DFT results

When a defect pair of a Ca-on-La substitution and a F-on-O substitution (CaLa–FO) in rhombohedral perovskite AlLaO₃ (charge 0, atom: Ca with 1 F at 2.51 Å, 11 O at 2.52 to 2.87 Å and 2 Al at 3.15 Å, part of the defect) is calculated with DFT-r2SCAN, the Bader charge of Ca (ground state) is 1.62 e.

We ran DFT-r2SCAN on Ca on Mo's site in Mo3Al (Pm-3n) and found that its Bader charge of Ca is 1.02 e, its magnetic moment of Ca is 0 μB, its relaxation volume is 8.5 Å³, its shortest Ca-Mo distance is 2.55 Å and its shortest Ca-Al distance is 2.81 Å.

When a Ca-on-Si substitution (CaSi) in orthorhombic Si₂Ti (Cmcm) (energetically preferred site among the inequivalent ones) is calculated with DFT-r2SCAN, the Bader charge of Ca is 1.03 e, the magnetic moment of Ca is 0 μB, the relaxation volume is 16.0 Å³, the shortest Ca-Si distance is 2.72 Å and the shortest Ca-Ti distance is 2.72 Å.

We ran DFT-r2SCAN on vacancy-assisted Ca migration in hexagonal B₂Zr (P6/mmm) (substituting for Zr, as a complex with a vacant Zr site) and found that its Bader charge of Ca (at the transition state) is 1.14 e, its magnetic moment of Ca (at the transition state) is 0 μB, its relaxation volume (at the transition state) is 5.0 Å³, its shortest Ca-B distance (at the transition state) is 2.53 Å and its shortest Ca-Zr distance (at the transition state) is 2.64 Å.